Simulation summary

According to r2SCANh, Ag8CdZn15Ga8S32 (I-4) has a calculated band gap with spin-orbit coupling of 2.64 eV, a density of 4.44 g/cm³ and an energy above competing phases of 10 meV/atom.
According to r2SCAN+D4, Ge3As2Te6 (R-3m) has an energy of formation of 0.00 eV per atom.
According to r2SCAN+rVV10, the (010) surface of CdGaSbS (Pca21) has a semilocal ionisation energy of 5.02 eV and a semilocal electron affinity of 4.01 eV.
At the r²SCAN level, Ba6CaHf(BO3)6 (R-3) shows a density of 5.09 g/cm³, an energy above competing phases of 0 meV/atom and a cohesive energy of 6.52 eV/atom.
According to r²SCAN, Fe7Ni2 (P-3m1) has a net moment of 2.38 μB per atom.
According to r²SCAN, HfNiSi2 (P4/nmm) has a shear modulus of 93 GPa and a Young's modulus of 230 GPa.
At the GGA-PBEsol level, the (130) surface of Nb4GaC2 (Cmcm) shows a work function of 4.31 eV.
According to r²SCAN, a ThHg3(11-20) slab (P63/mmc) has a surface energy of 0.81 J/m².
At the HSEsol level, BaZn2O3 (Cmc21) shows an energy of formation of -1.98 eV per atom.
According to r2SCAN+rVV10, Cu2HgSiSe3S (Cm) has a bulk modulus of 73 GPa.
At the r²SCAN level, SmNiGa2 (Cmmm) (remark: 4f moments left out) shows a net moment of 0.00 μB per atom.
At the r2SCAN+rVV10 level, a Rb2KGdI6(10-1) slab (C2) shows a surface energy of 0.21 J/m².